{"formula": "InBr", "sg": "Fm-3m", "xc": "PBEsol", "harmonic mean of the directional hole effective masses [m₀]": 0.219}
{"formula": "YLuAg₂Te₄ (yttrium lutetium silver telluride)", "sg": "P-3m1", "case": "m/n superlattice, m = 1, n = 1", "xc": "LDA", "harmonic mean of the directional hole effective masses [m₀]": 0.203}
{"formula": "Ga2AsP", "sg": "Pmc21", "case": "1 + 1 superlattice", "xc": "r²SCAN+rVV10", "harmonic mean of the directional hole effective masses [m₀]": 0.241}
{"formula": "ordered Sn₀.₅Ge₀.₅O₂", "sg": "I-4m2", "xc": "LAK", "harmonic mean of the directional hole effective masses [m₀]": 3.006}
{"formula": "K₂CAs₂", "sg": "C2/m", "xc": "r2SCAN", "harmonic mean of the directional hole effective masses [m₀]": 1.256}
{"formula": "TiSnS₄ (titanium tin sulfide)", "sg": "Imma", "case": "m/n superlattice, m = 1, n = 1", "xc": "r2SCAN", "remark": "doubtful", "harmonic mean of the directional hole effective masses [m₀]": 0.311}
{"formula": "Bi₂TaVO₈ (bismuth tantalum vanadium oxide)", "sg": "P2/c", "case": "m/n superlattice, m = 2, n = 2", "xc": "PBEsol", "harmonic mean of the directional hole effective masses [m₀]": 0.783}
{"formula": "Be₄IrAl intermetallic", "sg": "F-43m", "xc": "LMBJ", "harmonic mean of the directional hole effective masses [m₀]": 0.277}
{"formula": "TiZrGe₂O₈", "sg": "P2/c", "case": "m/n superlattice, m = 2, n = 2", "xc": "r2SCAN", "harmonic mean of the directional hole effective masses [m₀]": 1.741}
{"formula": "CsHTe", "sg": "P2₁/m", "xc": "LDA", "harmonic mean of the directional hole effective masses [m₀]": 0.733}
{"formula": "RhAlK₂SeS₃", "sg": "Cm", "case": "m/n superlattice, m = 1, n = 1", "xc": "AM05", "remark": "doubtful", "harmonic mean of the directional hole effective masses [m₀]": 1.126}
{"formula": "Sr₂Ba₂SeSTe₂", "sg": "Pm", "case": "m/n superlattice, m = 2, n = 2", "xc": "MS1", "harmonic mean of the directional hole effective masses [m₀]": 0.517}